Crystal & Symmetry & System & Method & Remark & Result \\
\hline
Mo2GeSi3 & Amm2 & - & PW91 & - & computed band gap 0.0 eV \\
LiLaSb2 & P4/nmm & Ba substituting for La, 1 in 8 & RPBE & - & density of states within about 0.4 eV of the Fermi level 0.294 states/eV per atom \\
SnPtSe4 & P-3m1 & neutral selenium-site vacancy (V(Se)) (next to 3 Sn), 24-atom simulation cell & PBE+D3(BJ) & doubtful: it relaxed to a cell whose proportions differ from the given one's by over 8% & density of states within about 0.4 eV of the Fermi level 0.257 states/eV per atom \\
HfTa3C4 & Pm-3m & phosphorus substituting for carbon (P(C)) (next to 2 Hf and 4 Ta), 1 out of 16 & DFT-r2SCAN & doubtful & substitution energy 1.8 eV \\
(11-20) Al2PAs surface & R3m & film thickness 5.9 Å & WC & - & electron affinity 5.3 eV \\
V4ON3 & Pm-3m & - & PBEsol+U & - & bulk modulus 315 GPa \\
Ta3As2P & Imm2 & - & MACE-MPA-0 (machine-learned potential) & without LO-TO splitting & highest zone-center phonon frequency 361 cm⁻¹ \\
(100) Ga3As2Bi surface & I-4m2 & film thickness 8.5 Å & MACE-MPA-0 (machine-learned potential) & - & surface energy 0.4 J/m² \\
HZO (HfZrO4) & Pc & (010)-oriented surface, film thickness 15.1 Å & HSE06@PBE & - & electron affinity 2.9 eV \\
(110) RhAl3 surface & P4/mmm & film thickness 4.0 Å & DFT-PBE & - & density of states within about 0.2 eV of the Fermi level 0.598 states/eV per atom \\
Ga2Te2ClI & P2/m & two-dimensional structure, thickness of 2 layers & PBE+D3(BJ) & - & ionization potential 5.7 eV \\
ScInN2 & C2/m & - & SevenNet-l3i5 (machine-learned potential) & - & bulk modulus 179 GPa \\
TiSiC2 & P63mc & neutral hydrogen interstitial defect (H(i)), 32-atom simulation cell & DFT-PBE & - & largest shift of a host atom 0.833 Å \\
NiCu5 & C2/m & - & DFT-PBEsol & - & lattice constant a 12.96 Å; lattice constant b 2.520 Å; lattice constant c 4.322 Å; density 9.375 g/cm³; mean distance to the nearest neighbour 2.491 Å; β of the conventional cell 109.1 ° \\
(11-20) Ga2AlAs3 surface & P3m1 & film thickness 6.0 Å & DFT-r2SCAN & - & mean distance to the nearest neighbour 2.439 Å; distance between the film's outermost nuclei 4.476 Å; shortest distance between two atoms 2.423 Å \\
Pd6Ge2Si & P-62m & - & DFT-PBE & - & lowest optical phonon at the zone centre (negative if imaginary) 59.19 cm⁻¹ \\